Computed values

Zr2Ge (I4/mcm); PET-MAD-S 1.6 (machine-learned potential); volume 20.2 Å^3/atom
rhombohedral ordered In₀.₅Al₀.₅N (R3m), +0.8% biaxial strain in the (10-10) plane; evGW0@r2SCAN; calculated lowest direct bandgap 1.807 eV; vs experiment: In0.5Al0.5N (alloy, wurtzite, P63mc): optical gap = 2.56 eV (film, sputtered on sapphire, degenerate n-type 10^20-10^21 cm-3, Burstein-Moss shifted)
tetragonal Na₃TaSe₄ (I4̄2m); GGA-PBEsol; lowest optical phonon frequency at Γ (imaginary shown as negative) 26.49 cm⁻¹; ⟨ε_∞⟩ 3.877; directionally averaged long-wavelength refractive index 1.969; birefringence Δn (n_e − n_o) -0.018
AgNi3Al4 (Cmmm); SevenNet-l3i5 (machine-learned potential) (remark: doubtful: it relaxed to a cell whose proportions differ from the given one's by over 8%); formation energy -0.52 eV/atom
rhombohedral SrCu₂Ge (R3̄m); MACE-MPA-0 (machine-learned potential); bulk modulus K 45 GPa
tetragonal VMnGa (I4mm), +1.5% uniaxial strain along [001]; r²SCAN; average DOS within approximately ±0.2 eV of the Fermi level 0.961 states/eV per atom; Fermi velocity averaged over the Fermi surface 2.382 10⁵ m/s; total energy per atom referenced to zero strain 1.601 meV/atom; σ (uniaxial, tension positive) 2.767 GPa
CrB-type NbB (Cmcm), +4.5% biaxial strain in the (010) plane, other dimensions held; optB86b-vdW; average DOS within approximately ±0.2 eV of the Fermi level 0.247 states/eV per atom; Fermi velocity averaged over the Fermi surface 5.218 10⁵ m/s; total energy per atom referenced to zero strain 87.66 meV/atom; mean in-plane normal stress in the tension-positive convention 24.59 GPa
ZrCoNi4 (F-43m), at 2.5 GPa; LDA (VWN); magnetic moment 0.37 μB/atom
Y3Cu2Ag (P4/mmm); HISS+SOC; volume 22.4 Å^3/atom
rhombohedral ordered Cd₀.₄Zn₀.₆Se₀.₄Te₀.₆ (R3m); HSE; electron band mass 0.12 mₑ
PtMnSe4 (P2/m); DFT-LDA (remark: not the ground state; doubtful: it relaxed to a cell whose proportions differ from the given one's by over 8%); magnetic moment 0.38 μB/atom
hexagonal Sn₂PbSi (P6̄m2); DFT-LDA; average DOS within approximately ±0.2 eV of the Fermi level 0.164 states/eV per atom; Hill-averaged shear modulus G_H 25.39 GPa; Young's modulus (Voigt–Reuss–Hill average) 65.07 GPa; elastic constant C11 83.30 GPa; elastic constant C12 37.50 GPa; elastic constant C13 25.08 GPa